First-principles data

* aminated monoclinic HfO2(001) (bridging NH2: 3.8 nm⁻², bridging OH: 3.8 nm⁻²), surface Hf atom (bonded to 6 O; 1.7 Å below the adsorbate-free surface's top heavy atom) beside intact adsorbed hexafluoroacetylacetone (enol), coverage 0.95 per nm²: r2SCAN ΔSCF on r2SCAN+rVV10 geometries (remark: its lab check passed, but had no case like this; the surface is metastable, as it has a lower form; its calibration, in a metal, may not carry over; at best metastable, as a reacted form is lower; a bond of the surface opens; less sure for a transition metal in a compound) binding energy Eb of the hafnium 4f7/2 level with respect to the vacuum level of the surface without adsorbates (calibrated to one measured line) 20.85 eV